Simulation summary

C10H6N2O4S (P-1) by r2SCAN+rVV10 → me* 3.00 m₀
LiN2V (I-42d) by DFT (r2SCAN) → me* 0.67 m₀
strontium germanate (SrGeO3) (Pm-3m) by DFT (r2SCAN) → me* 0.19 m₀
Li2CaNpBr8 (P-1) by r2SCAN+rVV10 → me* 12.00 m₀
AlAs2LiO7 (C2) by DFT (r2SCAN) → me* 0.48 m₀
C6H14N8O2 (C2/c) by r2SCAN+rVV10 → me* 8.70 m₀
Cs2ReBr2Cl4 (I4/mmm) by r2SCAN+rVV10 → me* 5.40 m₀
Cs2CdCrS4 (Fddd) by r2SCAN+rVV10 → me* 3.20 m₀
Cs3In2Cl9 (R-3c) by r2SCAN+rVV10 → me* 0.63 m₀
KLuSe2 (R-3m) by r2SCAN+rVV10 → me* 0.49 m₀
ILiO6Sr2 (Fm-3m) by DFT (r2SCAN) → me* 0.68 m₀
Br4Cl2Rb2Tc (I4/mmm) by r2SCAN+rVV10 → me* 2.50 m₀